{"formula": "the first transition state in the aqueous cleavage of the Si-Ge bond of Si(GeH3)(OH)F-GeH3 (a cluster model of SiGe) by F⁻", "case": "3 further explicit waters, etchant at 1 mol/L, associative path; at this point: Si-F forms", "xc": "B3LYP-D4/C-PCM", "Si-Ge distance (bond to the leaving group) [Å]": 2.391, "magnitude of the imaginary frequency [cm-1]": 77, "Si-F distance (forming bond) [Å]": 2.297, "angle between the forming bond and the bond to the leaving group [degrees]": 80}
{"formula": "first transition state (TS1) of Si–Ge bond cleavage by H2O, assisted by NH₃, in the Si(GeH₃)₃-GeH₃ cluster model of SiGe in water", "case": "3 further explicit waters, etchant at 1 mol/L, associative path; at this point: Si-O forms and H transfer", "xc": "B3LYP-D4/C-PCM", "Si-Ge distance (bond to the leaving group) [Å]": 2.390, "magnitude of the imaginary frequency [cm-1]": 130, "Si-O distance (forming bond) [Å]": 2.245, "angle between the forming bond and the bond to the leaving group [degrees]": 84}
{"formula": "initial TS of Si–Ge bond oxidation in SiH₂(GeH₃)–GeH₃ (SiGe cluster model) by HO₂⁻ in aqueous solution", "case": "1 further explicit water, etchant at 1 mol/L, multistep oxidation; at this point: Si-O forms", "xc": "B3LYP-D4/C-PCM", "Si-Ge distance (bond to the leaving group) [Å]": 2.384, "magnitude of the imaginary frequency [cm-1]": 66, "Si-O distance (forming bond) [Å]": 2.536, "angle between the forming bond and the bond to the leaving group [degrees]": 76}
{"formula": "the first transition state in the aqueous cleavage of the Si-Ge bond of Si(OH)-Ge at a corner of a ten-atom cage cut from silicon and capped with H, as on a (111) face, with Si elsewhere (a cluster model of SiGe) by HF2⁻", "case": "3 further explicit waters, etchant at 1 mol/L, associative path; at this point: Si-F forms", "xc": "B3LYP-D4/C-PCM", "Si-Ge distance (bond to the leaving group) [Å]": 2.465, "magnitude of the imaginary frequency [cm-1]": 124, "Si-F distance (forming bond) [Å]": 2.195, "angle between the forming bond and the bond to the leaving group [degrees]": 174}
{"formula": "first transition state (TS1) in the aqueous reaction of H2O with SiH₂(GeH₃)-GeH₃ (SiGe model cluster, Si-Ge bond cleavage)", "case": "4 further explicit waters, in pure water, direct path with no adduct; at this point: Si-O forms, Si-Ge breaks and H transfer", "xc": "B3LYP-D4/C-PCM", "Si-Ge distance (bond to the leaving group) [Å]": 3.595, "magnitude of the imaginary frequency [cm-1]": 33, "Si-O distance (forming bond) [Å]": 1.703, "angle between the forming bond and the bond to the leaving group [degrees]": 166}
{"formula": "the second intermediate in the aqueous cleavage of the Si-Ge bond of Si(GeH3)(OH)2-GeH3 (a cluster model of SiGe) by OH⁻", "case": "4 further explicit waters, etchant at 1 mol/L, associative path; at this point: with the bond broken and a new group on the center", "xc": "B3LYP-D4/C-PCM", "Si-Ge distance (bond to the leaving group) [Å]": 4.217}
{"formula": "second TS in the Si-Ge bond-breaking reaction of the SiGe model cluster Si(GeH₃)(OH)F-GeH₃ with HF₂⁻(aq)", "case": "3 further explicit waters, etchant at 1 mol/L, associative path; at this point: Si-Ge breaks", "xc": "B3LYP-D4/C-PCM", "remark": "the vibrations don't confirm a saddle", "Si-Ge distance (bond to the leaving group) [Å]": 3.414, "magnitude of the imaginary frequency [cm-1]": 22}